Simulation summary

1. TiHf₃Se₈, 2D slab, uniaxial strain εyy = +1%, y in-plane and ⊥ shortest lattice vector: PET-OMat-S (machine-learned potential) E_strained − E_unstrained 0.814 meV/atom, uniaxial stress (tension positive) 0.628 N/m
2. Sn₅MgO₆ in P4mm, No. 99, (001) plane strained biaxially by -1.5%: PBE+D3(BJ) calculated band-gap energy 0.3 eV